Computed values

r2SCAN meta-GGA predicts that a (010)-oriented surface of Mg2ZnS3 (No. 9) has an ionization energy of 6.69 eV.
r2SCAN meta-GGA predicts that the (001) surface of Li4Zn3S5 (I-4m2) has an ionization energy of 6.13 eV.
r2SCAN meta-GGA predicts that the (201) surface of HfAs2O7 (C2) has an ionization energy of 7.80 eV.
r2SCAN meta-GGA gives a (010)-oriented surface of Zn2I3F (No. 36) an ionization energy of 5.83 eV.
r2SCAN meta-GGA gives a (150)-oriented surface of SnSi9 (No. 12) an ionization energy of 4.88 eV.
r²SCAN+rVV10 gives the (001) surface of Cs2MgCl4 (Pnma) an ionization energy of 6.53 eV.
r²SCAN+rVV10 gives a (10-10)-oriented surface of mercury(II) telluride (No. 154) an ionization energy of 5.09 eV. In experiments on HgTe (F-43m), the ionisation energy is 5.5 eV (photoelectric threshold).
r2SCAN meta-GGA gives a (112)-oriented surface of CsCdIn2As3 (No. 131) an ionization energy of 4.32 eV.
r²SCAN+rVV10 gives a (010)-oriented surface of Ba2PdH4 (No. 62) an ionization energy of 3.34 eV.
r2SCAN meta-GGA gives the (100) surface of zircon-type LuVO4 (I41/amd) an ionization energy of 7.68 eV.
r²SCAN+rVV10 gives the (010) surface of Na2CdSe2 (Ibam) an ionization energy of 5.08 eV.
GGA-PBEsol predicts that a (110)-oriented surface of karrooite (magnesium dititanate) (No. 63) has an ionization energy of 6.67 eV.
r2SCAN meta-GGA predicts that the (100) surface of Ba4Sb2Te (I-42d) has an ionization energy of 3.67 eV.
r2SCAN meta-GGA predicts that the (10-10) surface of LaAl3C3 (P63mc) has an ionization energy of 3.76 eV.
r2SCAN meta-GGA gives a (100)-oriented surface of gallium(III) arsenate (No. 113) an ionization energy of 8.45 eV.
r²SCAN+rVV10 predicts that a (100)-oriented surface of germanium disulphide (No. 217) has an ionization energy of 6.46 eV.
r2SCAN meta-GGA gives a (100)-oriented surface of InAlF6 (No. 225) an ionization energy of 9.26 eV.
r²SCAN+rVV10 gives a (001)-oriented surface of Ga2CrS4 (No. 12) an ionization energy of 4.00 eV.
r2SCAN meta-GGA gives a (40-1)-oriented surface of V5O4 (No. 12) an ionization energy of 2.89 eV.
r2SCAN meta-GGA gives a (01-12)-oriented surface of AuGaO2 (No. 166) an ionization energy of 4.93 eV.
r2SCAN meta-GGA gives a (001)-oriented surface of lanthanum orthovanadate (No. 88) an ionization energy of 7.06 eV.
r²SCAN+rVV10 predicts that a (100)-oriented surface of LiPd2ScTe2 (No. 122) has an ionization energy of 4.02 eV.
r²SCAN+rVV10 gives a (100)-oriented surface of antimony monoiodide (No. 12) an ionization energy of 5.49 eV.
r²SCAN+rVV10 gives a (101)-oriented surface of Sb2TeSe3 (No. 11) an ionization energy of 4.65 eV.